{"compound": "antiperovskite Y₃InC(110) slab", "system": "terminated by half a plane of Y over YInC", "method": "DFT (r2SCAN)", "outward displacement of the outermost Y atoms relative to the slab centre [angstrom]": -0.46}
{"compound": "IrSbTe", "space_group": "P213", "system": "I on Te's site, in the growth that favours it most", "method": "r2SCAN with HSE06 band edges", "remark": "further charges may be stable", "ΔEf(q = +1) with the Fermi energy at the VBM [eV]": 0.74, "ΔEf(q = 0) with the Fermi energy at the VBM [eV]": 1.97}
{"compound": "β-Ga₂O₃", "space_group": "C2/m", "system": "N-Be pair (N_{O}–Be_{Ga})", "method": "DFT (r2SCAN)", "remark": "Be_Ga–N_O(+4) has rearranged away from the named sites; Be_Ga–N_O(+4) may not be converged; the host may rearrange around Be_Ga–N_O(+3); the host may rearrange around Be_Ga–N_O(+4)", "E(+4/+3) - E_VBM [eV]": 0.34}
{"compound": "TiPtAl(101̄0) slab", "space_group": "P6₃/mmc", "system": "terminated by PtAl over 2 Ti", "method": "DFT (r2SCAN)", "WF [eV]": 4.97}